An unsupported 0.44-nm-thick nanosheet with (100) faces, made of cubic OsSi (osmium monosilicide) (Pm-3m, cubic) (3 atomic layers, both faces Si-terminated, 300 K, current along [011]) was studied in PBEsol on rescaled r2SCAN geometries (remark: not checked against measurements), where its ballistic conductance per width (Fermi level shifted by -0.2 eV) equals 5.18 G₀/nm, its ballistic conductance per width (Fermi level shifted by -0.1 eV) equals 4.47 G₀/nm, its ballistic conductance per width (Fermi level shifted by +0.1 eV) equals 5.20 G₀/nm and its ballistic conductance per width (Fermi level shifted by +0.2 eV) equals 5.15 G₀/nm. Within HSE06 on r2SCAN geometries, Si3Ge (P-4m2) with Mg on 2.08% of the Si sites (7.5×10²⁰ cm⁻³) (ordered alloy, periodic array of neutral dopants, site beside 2 Si and 2 Ge, at the undoped r2SCAN lattice, site symmetry mm2, no spin-orbit coupling) (remark: not checked against measurements; its carriers are neither clearly free nor bound) is found to have an energy of the conduction valley at 0.33 of the way from Γ to Z relative to the band edge (undoped host) of 0.179 eV and a change on doping in the energy of the conduction valley at 0.33 of the way from Γ to Z relative to the band edge of 0.014 eV. Within r²SCAN, an O atom (bonded to 2 In and 1 Ga; 2.85 Å from the defect) at an O vacancy with one H 2.3 Å away (charge -1; as H on metal; the missing O was bonded to 1 In and 3 Ga; the metals nearest to the vacant site are Ga at 1.6 Å, Ga at 1.7 Å, Ga at 2.3 Å, In at 2.7 Å and Ga at 3.3 Å) in amorphous In-Ga oxide (In:Ga = 1:2) (remark: such values missed their lab check; a learned potential made the glass; metals trap two of the electrons, and in HSE06 such forms are almost never as stable as charge +1) is found to have a quadrupole coupling C_Q of ¹⁷O of 4.99 MHz and a field-gradient asymmetry η of 0.11. Within ωB97M-V/C-PCM//B3LYP-D4, aq. HO2⁻ oxidation of Si(OH)3-Ge(GeH3)3 (Si-Ge bond, cluster model for SiGe) (3 further explicit waters, etchant at 1 mol/L, multistep oxidation) (remark: this method missed its lab check) is found to have a Gibbs energy of the first transition state relative to the separated reactants (Si-O forms, 25 °C) of 9.9 kJ/mol, a Gibbs energy of the intermediate relative to the separated reactants (adduct, 25 °C) of -15.3 kJ/mol, a Gibbs energy of the second transition state relative to the separated reactants (Ge-O forms, Si-Ge breaks, O-O breaks and H transfer, 25 °C) of -8.7 kJ/mol and a Gibbs energy of the product complex relative to the separated reactants (25 °C) of -453.5 kJ/mol.